DFT results

Formula & Space group & Functional & Result \\
\hline
CoGa2F9 & C2/m & r2SCAN+U & mean Bader basin volume (Co) 7.1 Å³; mean Bader basin volume (Ga) 6.3 Å³; mean Bader basin volume (F) 14.6 Å³ \\
Pt$_{3}$VY$_{2}$Si$_{4}$ & P-4m2 & r2SCAN & mean Bader basin volume (Y) 15.0 Å³; mean Bader basin volume (V) 12.1 Å³; mean Bader basin volume (Pt) 25.3 Å³; mean Bader basin volume (Si) 13.6 Å³ \\
U$_{4}$Na$_{3}$O$_{12}$ & R-3 & r2SCAN+U & mean Bader basin volume (Na) 8.6 Å³; mean Bader basin volume (U) 15.4 Å³; mean Bader basin volume (O) 15.9 Å³ \\
Ca$_{3}$SrF$_{8}$ & Pm-3m & r2SCAN & mean Bader basin volume (Sr) 15.5 Å³; mean Bader basin volume (Ca) 11.5 Å³; mean Bader basin volume (F) 14.8 Å³ \\
C4H14MnN8O6 & P-1 & r2SCAN+rVV10 & mean Bader basin volume (Mn) 10.2 Å³; mean Bader basin volume (C) 7.6 Å³; mean Bader basin volume (O) 18.0 Å³; mean Bader basin volume (N) 14.4 Å³; mean Bader basin volume (H) 2.3 Å³ \\
IrRhNbTa & I-4m2 & r2SCAN & mean Bader basin volume (Ta) 13.4 Å³; mean Bader basin volume (Nb) 12.9 Å³; mean Bader basin volume (Rh) 16.8 Å³; mean Bader basin volume (Ir) 19.8 Å³ \\
SnBeAg$_{2}$S$_{4}$ & I-42m & r2SCAN & mean Bader basin volume (Ag) 21.6 Å³; mean Bader basin volume (Be) 2.1 Å³; mean Bader basin volume (Sn) 18.3 Å³; mean Bader basin volume (S) 26.3 Å³ \\
Al$_{2}$GaPt$_{9}$ & P4/mmm & r2SCAN & mean Bader basin volume (Pt) 17.4 Å³; mean Bader basin volume (Ga) 10.4 Å³; mean Bader basin volume (Al) 5.1 Å³ \\
UOBr & R-3m & r2SCAN+rVV10 & mean Bader basin volume (U) 20.1 Å³; mean Bader basin volume (O) 12.8 Å³; mean Bader basin volume (Br) 34.2 Å³ \\
SnAl$_{3}$Ag$_{12}$ & P4/mmm & r2SCAN & mean Bader basin volume (Ag) 18.2 Å³; mean Bader basin volume (Al) 12.1 Å³; mean Bader basin volume (Sn) 20.3 Å³ \\
Ba2ZnP2 & Cmc21 & r2SCAN+rVV10 & mean Bader basin volume (Ba) 28.8 Å³; mean Bader basin volume (Zn) 17.9 Å³; mean Bader basin volume (P) 36.1 Å³ \\
Pd$_{5}$Ni & P4/mmm & r2SCAN & mean Bader basin volume (Ni) 10.5 Å³; mean Bader basin volume (Pd) 15.1 Å³ \\